Computed values

compound	symmetry	method	result
Zr4FeRh	I422	r²SCAN	site-projected magnetic moment of Zr -0.06 μB; site-projected magnetic moment of Fe 2.53 μB; site-projected magnetic moment of Rh 0.13 μB
MnTiF6·6H2O	#148	r2SCAN+U+rVV10	site-projected magnetic moment of Mn 4.30 μB
Fe2Eu2Ge2C	#12	r²SCAN	site-projected magnetic moment of Eu 6.61 μB
rubidium vanadium molybdenum fluoride (Rb2V3MoF12)	#166	r2SCAN+U	site-projected magnetic moment of V 2.02 μB; site-projected magnetic moment of Mo 1.75 μB
scandium vanadium oxide (Sc2V2O7)	#227	r2SCAN+U	site-projected magnetic moment of V 0.82 μB
Fe-Pd-Ag compound FePd12Ag3	#123	r²SCAN	site-projected magnetic moment of Fe 3.58 μB
Pd6AgAu	C2/m	r²SCAN	site-projected magnetic moment of Au 0.03 μB
sodium chromium uranium selenide (Na2CrU2Se6)	#12	r2SCAN+rVV10	site-projected magnetic moment of Cr 3.38 μB; site-projected magnetic moment of U 2.16 μB
Cs2NpO10S2	#14	r²SCAN	site-projected magnetic moment of Np 0.80 μB
Hf-Co-Pt compound HfCoPt2	#139	r²SCAN	site-projected magnetic moment of Hf -0.12 μB; site-projected magnetic moment of Co 1.91 μB; site-projected magnetic moment of Pt 0.12 μB
lithium strontium manganese bromide (LiSrMnBr6)	#149	r2SCAN+U+rVV10	site-projected magnetic moment of Mn 4.20 μB; site-projected magnetic moment of Br -0.06 μB
gallium chromium vanadium oxide (Ga2CrVO6)	#146	r2SCAN+U	site-projected magnetic moment of Cr 2.48 μB; site-projected magnetic moment of V 1.55 μB
MnMo6Te6	C2/m	r2SCAN+rVV10	site-projected magnetic moment of Mn 4.34 μB
lithium iron chloride (Li3Fe2Cl8)	#12	r2SCAN+U	site-projected magnetic moment of Fe 3.74 μB
Cs3SrAs2O6	P-3m1	r²SCAN	site-projected magnetic moment of O 0.09 μB
rubidium lithium vanadium chloride (RbLiVCl6)	#149	r2SCAN+U+rVV10	site-projected magnetic moment of V 1.00 μB